First-principles data

crystal  space group  method  result
Rb4I3Br  Cmmm  r²SCAN+rVV10  ⟨q_Bader⟩(Rb) 0.83 e; ⟨q_Bader⟩(I) -0.82 e; ⟨q_Bader⟩(Br) -0.85 e
barium palladium tin phosphide (BaPd4SnP2)  #123  DFT-r2SCAN  ⟨q_Bader⟩(Ba) 1.38 e; ⟨q_Bader⟩(Pd) -0.28 e; ⟨q_Bader⟩(Sn) 0.73 e; ⟨q_Bader⟩(P) -0.50 e
intermetallic Mg2AuZn  #11  DFT-r2SCAN  ⟨q_Bader⟩(Mg) 1.54 e; ⟨q_Bader⟩(Au) -2.27 e; ⟨q_Bader⟩(Zn) -0.81 e
Ba3Ca3As4P2  #189  r²SCAN+rVV10  ⟨q_Bader⟩(Ba) 1.29 e; ⟨q_Bader⟩(Ca) 1.43 e; ⟨q_Bader⟩(As) -1.35 e; ⟨q_Bader⟩(P) -1.39 e
rubidium magnesium vanadium fluoride (Rb4Mg3VF12)  #229  r²SCAN+U  ⟨q_Bader⟩(Rb) 0.89 e; ⟨q_Bader⟩(Mg) 1.80 e; ⟨q_Bader⟩(V) 1.62 e; ⟨q_Bader⟩(F) -0.88 e
PuGa3  P63/mmc  DFT-r2SCAN  ⟨q_Bader⟩(Pu) 1.17 e; ⟨q_Bader⟩(Ga) -0.39 e
CaF2-type PtAl2  -  DFT-r2SCAN  ⟨q_Bader⟩(Pt) -3.94 e; ⟨q_Bader⟩(Al) 1.97 e
intermetallic Rh4Zn3Ga  #139  DFT-r2SCAN  ⟨q_Bader⟩(Rh) -0.52 e; ⟨q_Bader⟩(Zn) 0.48 e; ⟨q_Bader⟩(Ga) 0.64 e
SrCuGaGe2  I-4m2  DFT-r2SCAN  ⟨q_Bader⟩(Sr) 1.38 e; ⟨q_Bader⟩(Cu) -0.14 e; ⟨q_Bader⟩(Ga) 0.12 e; ⟨q_Bader⟩(Ge) -0.68 e
cesium titanium selenide (Cs2TiSe3)  #63  r²SCAN+rVV10  ⟨q_Bader⟩(Cs) 0.79 e; ⟨q_Bader⟩(Ti) 1.71 e; ⟨q_Bader⟩(Se) -1.10 e
Ce2AcCuN4  Cmcm  DFT-r2SCAN  ⟨q_Bader⟩(Ce) 1.97 e; ⟨q_Bader⟩(Cu) 0.48 e; ⟨q_Bader⟩(Ac) 1.99 e; ⟨q_Bader⟩(N) -1.60 e
calcium silicide (Ca8Si11)  #44  DFT-r2SCAN  ⟨q_Bader⟩(Ca) 1.34 e; ⟨q_Bader⟩(Si) -0.98 e